First-principles data

* free-standing β-Ga2O3 (100) slab (C2/m phase) with 6 cation layers, p(2×1), bare surfaces, 1 Sc_Ga per 35 Å² cell in the first subsurface cation layer, hkl on a = 12.2, b = 3.0, c = 5.8 Å: one-shot HSE06 on r2SCAN+rVV10 orbitals and geometries (remark: the same calculation in r2SCAN+rVV10 missed its lab check) E_seg (vs. film center, < 0 favorable) -0.066 eV per Sc
* freestanding (10-10)-oriented film of wurtzite GaN (P63mc, 6 cation layers thick), 2×1 lateral cell (33 Å²), no adsorbates, 1 substitutional Sc at Ga sites, dopants in cation layer 1 from the surface: PBEsol on r2SCAN+rVV10 geometries (remark: the same calculation in r2SCAN+rVV10 missed its lab check) E_seg (vs. film center, < 0 favorable) -0.334 eV per Sc